According to DFT-r2SCAN, calcium ruthenium iridium germanide (CaRuIrGe2) [I-4m2, #119] has an intraband plasma frequency of 3.78 eV, an rms band velocity at the Fermi level of 4.49 ×10⁵ m/s, a ρλ of 16.7 ×10⁻¹⁶ Ω m², a lowest Drude plasma frequency of 3.46 eV, a largest principal plasma frequency of 4.35 eV and a resistivity scaling figure of merit ρλ for the best axis of 12.1 ×10⁻¹⁶ Ω m². According to DFT-r2SCAN, ScZr2Ti3N6 [C2/m] has an intraband plasma frequency of 5.92 eV, an rms band velocity at the Fermi level of 6.26 ×10⁵ m/s, a ρλ of 9.31 ×10⁻¹⁶ Ω m², a lowest Drude plasma frequency of 5.65 eV, a largest principal plasma frequency of 6.11 eV and a resistivity scaling figure of merit ρλ for the best axis of 8.80 ×10⁻¹⁶ Ω m². According to DFT-r2SCAN, Fe5Rh6Cu [Cmmm] has an intraband plasma frequency of 4.71 eV, an rms band velocity at the Fermi level of 8.28 ×10⁵ m/s, a ρλ of 23.4 ×10⁻¹⁶ Ω m², a lowest Drude plasma frequency of 4.58 eV, a largest principal plasma frequency of 4.84 eV and a resistivity scaling figure of merit ρλ for the best axis of 21.2 ×10⁻¹⁶ Ω m². According to DFT-r2SCAN, intermetallic Ta2Nb6V [P-1, #2] has an intraband plasma frequency of 4.61 eV, an rms band velocity at the Fermi level of 3.38 ×10⁵ m/s, a ρλ of 8.55 ×10⁻¹⁶ Ω m², a lowest Drude plasma frequency of 4.42 eV, a largest principal plasma frequency of 4.72 eV and a resistivity scaling figure of merit ρλ for the best axis of 8.08 ×10⁻¹⁶ Ω m². According to r²SCAN+rVV10, indium tin selenide (InSnSe3) [P-1, #2] has an intraband plasma frequency of 2.32 eV, an rms band velocity at the Fermi level of 4.86 ×10⁵ m/s, a ρλ of 46.7 ×10⁻¹⁶ Ω m², a lowest Drude plasma frequency of 1.36 eV, a largest principal plasma frequency of 3.48 eV and a resistivity scaling figure of merit ρλ for the best axis of 21.6 ×10⁻¹⁶ Ω m². At the r²SCAN+rVV10 level, intermetallic YbSc2Bi [Cmcm, #63] shows an intraband plasma frequency of 1.03 eV, an rms band velocity at the Fermi level of 1.40 ×10⁵ m/s, a ρλ of 71.8 ×10⁻¹⁶ Ω m², a lowest Drude plasma frequency of 0.58 eV, a largest principal plasma frequency of 1.32 eV and a resistivity scaling figure of merit ρλ for the best axis of 48.2 ×10⁻¹⁶ Ω m². According to DFT-r2SCAN, Y4C2BiS [P-6m2, #187] has an intraband plasma frequency of 2.98 eV, an rms band velocity at the Fermi level of 7.07 ×10⁵ m/s, a ρλ of 46.6 ×10⁻¹⁶ Ω m², a lowest Drude plasma frequency of 0.50 eV, a largest principal plasma frequency of 3.63 eV and a resistivity scaling figure of merit ρλ for the best axis of 31.9 ×10⁻¹⁶ Ω m². At the DFT-r2SCAN level, intermetallic CaMgPdGa2 [Imm2, #44] shows an intraband plasma frequency of 5.76 eV, an rms band velocity at the Fermi level of 6.79 ×10⁵ m/s, a ρλ of 11.1 ×10⁻¹⁶ Ω m², a lowest Drude plasma frequency of 5.35 eV, a largest principal plasma frequency of 6.25 eV and a resistivity scaling figure of merit ρλ for the best axis of 10.3 ×10⁻¹⁶ Ω m². According to DFT-r2SCAN, intermetallic MgRh2Al3 [Cmcm, #63] has an intraband plasma frequency of 6.00 eV, an rms band velocity at the Fermi level of 9.66 ×10⁵ m/s, a ρλ of 13.8 ×10⁻¹⁶ Ω m², a lowest Drude plasma frequency of 5.13 eV, a largest principal plasma frequency of 6.65 eV and a resistivity scaling figure of merit ρλ for the best axis of 11.9 ×10⁻¹⁶ Ω m². According to DFT-r2SCAN, ordered NiIn0.5Ga0.5 [P63/mmc, #194] has an intraband plasma frequency of 5.79 eV, an rms band velocity at the Fermi level of 6.52 ×10⁵ m/s, a ρλ of 9.79 ×10⁻¹⁶ Ω m², a lowest Drude plasma frequency of 4.69 eV, a largest principal plasma frequency of 6.27 eV and a resistivity scaling figure of merit ρλ for the best axis of 8.55 ×10⁻¹⁶ Ω m². According to DFT-r2SCAN, calcium bismuth oxide (Ca3BiO6) [R-3, #148] has an intraband plasma frequency of 1.00 eV, an rms band velocity at the Fermi level of 0.91 ×10⁵ m/s, a ρλ of 46.8 ×10⁻¹⁶ Ω m², a lowest Drude plasma frequency of 0.95 eV, a largest principal plasma frequency of 1.02 eV and a resistivity scaling figure of merit ρλ for the best axis of 45.3 ×10⁻¹⁶ Ω m². According to r²SCAN+rVV10, Ba2YGeTe5 [Cmc21, #36] has an intraband plasma frequency of 1.76 eV, an rms band velocity at the Fermi level of 8.12 ×10⁵ m/s, a ρλ of 130 ×10⁻¹⁶ Ω m², a lowest Drude plasma frequency of 0.08 eV, a largest principal plasma frequency of 3.04 eV and a resistivity scaling figure of merit ρλ for the best axis of 43.8 ×10⁻¹⁶ Ω m².